MgTi4O9 (P-1, No. 2) by HSE -> calculated minimum direct band gap 4.11 eV, theoretical density 4.13 g/cm3, energy above the convex hull of competing phases 43 meV/atom
BeTi4O9 (C2/c, No. 15) by r²SCAN -> calculated minimum direct band gap 2.97 eV
AgPdAuO4 (Pmc21) by HSE -> calculated minimum direct band gap 0.96 eV
Cs4Te3SeS2 (P1) by r2SCAN+rVV10 -> calculated minimum direct band gap 1.19 eV
MgTe9 (C2) by HSE -> calculated minimum direct band gap 0.72 eV
Zn3TiSn2N6 (Pmc2_1, No. 26) by HSE -> calculated minimum direct band gap 2.37 eV
LaAsSe (Pnma, No. 62) by HSE -> calculated minimum direct band gap 0.97 eV
Ga3AsP3H3 (Cmc21) by HSEsol -> calculated minimum direct band gap 2.27 eV, calculated band gap including spin-orbit coupling 2.24 eV, theoretical density 3.69 g/cm3, energy above the convex hull of competing phases 49 meV/atom
Ba9Bi4C6H6Te4I5F17 (P3) by HSE -> calculated minimum direct band gap 1.74 eV
MgAl4SiP6 (P2_1, No. 4) by HSE -> calculated minimum direct band gap 2.41 eV
LuMo5ReSe2S6 (P1, No. 1) by HSE -> calculated minimum direct band gap 1.79 eV
NO2F (Cmcm, No. 63) by HSE -> calculated minimum direct band gap 6.72 eV